First-principles data

Task: estimate the MACE-MPA-0 (machine-learned potential) result for Ga10P8SbAs (space group Pm).
Answer: volume per atom 21.9 A^3/atom

Q: What does r2SCAN give for the (001) surface of LuGaO3 (space group C2/m) (17.9 Å film)?
A: The CBM depth below vacuum is 4.31 eV.

Q: What does PBEsol give for In3Ga2P3As2 (space group Imm2)?
A: The ΔH_f is -0.24 eV per atom.

Q: What does PBE+D3(BJ) give for a neutral vacant phosphorus site (VP) in AlPS2Se2 (space group P-4) (relative to the pure elements, supercell of 24 atoms)?
A: The E_form is 3.90 eV.

Q: What does PBE give for beta-CoGa(110) (film 6.1 angstroms in thickness)?
A: The density of states within about 0.2 eV of the Fermi energy is 1.006 states/eV per atom.

Q: What does HSE06@PBE give for Ga3P2As(11-20) (space group P3m1) (film 5.8 angstroms in thickness)?
A: The CBM depth below vacuum is 4.74 eV.

Q: What does r2SCAN give for an iron-on-chromium substitution (FeCr) in a sheet of CrSiTe3 (substituted fraction x = 1/6)?
A: The unit cell dimension a is 6.812 Å, the distance between the outermost atomic planes is 3.476 Å, the ⟨d_NN⟩ (dopant site, 6-fold coordination) is 2.699 Å and the change in the in-plane area per atom is -0.577 %.

Task: estimate the r2SCAN result for the (100) surface of In2BP2As (space group I-4m2) (5.7 Å film).
Answer: work function Φ 4.83 eV

Q: What does LDA+U give for DyNiSb (space group F-43m)?
A: The density of states within about 0.2 eV of the Fermi energy is 2.442 states/eV per atom, the average v_F is 0.294 10⁵ m/s, the spin polarization near the Fermi level is -98.08 % and the maximum spin magnetic moment on a single atom is 4.896 Bohr magnetons.

Q: What does PBE+D3 give for Mg2AsI(11-20) (space group R3m) (film 11.2 angstroms in thickness) (remark: doubtful: it includes the strain energy of another functional's geometry)?
A: The γ_surf is 0.43 J/m2.

Task: estimate the HSE06 result for a free-standing 2D crystal of ScBi3Sb4Se4Te8 (remark: doubtful).
Answer: VBM depth below vacuum 5.68 eV

Task: estimate the PBE result for the (010) surface of CuGaSSe (space group Cc) (3.8 Å film) (remark: doubtful: it includes the strain energy of another functional's geometry).
Answer: γ_surf 0.26 J/m2

Q: What does revPBE give for the (101) surface of CoNiSi4 (space group P4/mmm) (6.2 Å film)?
A: The work function Φ is 4.90 eV.

Task: estimate the PBE0@PBE result for fluorite CdF2(110) (space group Fm-3m) (film 15.2 angstroms in thickness).
Answer: VBM depth below vacuum 9.44 eV
In the lab, CdF2 (Fm-3m) shows an ionisation energy of 11.7 eV (photoemission threshold, UPS).

Task: estimate the PBE result for a free-standing 2D crystal of ordered W0.5Mo0.5O3 (space group Amm2) (1-layer-thick film) (remark: doubtful).
Answer: CBM depth below vacuum 8.04 eV

Task: estimate the HSE06@PBE result for a free-standing 2D crystal of HfZr2Se6 (space group R-3) (2-layer slab).
Answer: VBM depth below vacuum 6.02 eV

Task: estimate the r2SCAN+rVV10 result for a neutral Cd vacancy (site 2 of 2) in Cd6ZnS7 (space group R3) (28-atom cell, from the pure elements) (remark: doubtful: it includes the strain energy of another functional's geometry).
Answer: E_form 4.43 eV

Q: What does r2SCAN+D3(BJ) give for a vanadium-on-tantalum substitution in TaWS3Te (space group P3m1) (substituted fraction x = 1/4)?
A: The density of states within about 0.4 eV of the Fermi energy is 0.398 states/eV per atom.

Q: What does r2SCAN give for a neutral vacant zirconium site (VZr) (site 3 of 4) in HfZr4C2N3 (space group Cm) (calculated in a cell of 30 atoms)?
A: The density of states within about 0.4 eV of the Fermi energy is 0.203 states/eV per atom.

Task: estimate the r2SCAN+D3(BJ) result for cubic BP(110) (film 16.0 angstroms in thickness).
Answer: VBM depth below vacuum 5.67 eV

Task: estimate the PBEsol result for ordered Ga0.25Al0.75N(11-20) (space group P3m1) (film 7.8 angstroms in thickness).
Answer: CBM depth below vacuum 3.31 eV

Task: estimate the rev-vdW-DF2 result for an arsenic-on-tellurium substitution (AsTe) (site 4 of 4) in MoSeTe (space group Cm) (x_As = 12.5%).
Answer: unit cell dimension a 27.42 Å, unit cell dimension b 3.411 Å, unit cell dimension c 5.895 Å, ⟨d_NN⟩ (dopant site, 3-fold coordination) 2.535 Å and relative variation of the volume per atom -2.300 %

Task: estimate the r2SCAN result for ordered CaCl1.5Br0.5(11-20) (space group P-6m2) (film 7.1 angstroms in thickness).
Answer: CBM depth below vacuum 1.76 eV

Q: What does HSE06@PBE give for ordered Ge0.5Si0.5O2(001) (space group P21) (film 21.1 angstroms in thickness)?
A: The CBM depth below vacuum is 4.89 eV.